Formula  System  Theory  Remark  Result
the reaction CCCHCHCHCC* → CCHCHCHCC* + C* on Rh(100)  -  harmonic transition-state theory on RPBE//rev-vdW-DF2  the barrier may be far too high, as the path may not begin at the reactant's lowest pose  log10 of the forward rate constant in s⁻¹ (200 °C) 2.7; log10 of the forward rate constant in s⁻¹ (300 °C) 4.7; log10 of the forward rate constant in s⁻¹ (400 °C) 6.1; log10 of the backward rate constant in s⁻¹ (300 °C, per site at unit coverages) -2.6
dissociation of adsorbed HCOOH into adsorbed CHOH and O on F-precovered Ir(211) (12.8 F atoms per nm²)  lateral cell area: 1.09 nm²  harmonic transition-state theory on optB88-vdW//rev-vdW-DF2  the same calculation in rev-vdW-DF2 missed its lab check on clean surfaces' barriers; the layer rearranges into a higher form than its reference, and a lower one may exist; the barrier may be too low, as DFT didn't follow the whole path  log10 of the forward rate constant in s⁻¹ (200 °C) -13.6; log10 of the forward rate constant in s⁻¹ (300 °C) -9.1; log10 of the forward rate constant in s⁻¹ (400 °C) -5.9; log10 of the backward rate constant in s⁻¹ (300 °C, per site at unit coverages) -4.0; log10 of the reaction probability per collision from the gas (300 °C, if the layer doesn't block it) -16.4
surface reaction Ru(CH₃CH(CH₂)CH₃)Cl(CO)₃(ads) → RuCl(CO)₃(ads) + CH₃CH(CH₂)CH₃(ads) on RuAl(110) with mixed Al/Ru termination  -  harmonic transition-state theory on r2SCAN+rVV10//rev-vdW-DF2  the same calculation in rev-vdW-DF2 missed its lab check on barriers; a ligand is bound by another atom than usual; only an estimate, as no saddle converged; the slab's lower magnetic state isn't used  log10 of the forward rate constant in s⁻¹ (200 °C) -6.3; log10 of the forward rate constant in s⁻¹ (300 °C) -2.9; log10 of the forward rate constant in s⁻¹ (400 °C) -0.6
dissociation of adsorbed HCOOH into adsorbed COOH and H on CH₃-precovered Ru(0001) (5.9 CH₃ per nm²)  lateral cell area: 1.02 nm²  harmonic transition-state theory on r2SCAN+rVV10//rev-vdW-DF2  the same calculation in rev-vdW-DF2 missed its lab check on clean surfaces' barriers  log10 of the forward rate constant in s⁻¹ (200 °C) 10.5; log10 of the forward rate constant in s⁻¹ (300 °C) 10.8; log10 of the forward rate constant in s⁻¹ (400 °C) 11.1; log10 of the backward rate constant in s⁻¹ (300 °C, per site at unit coverages) 2.7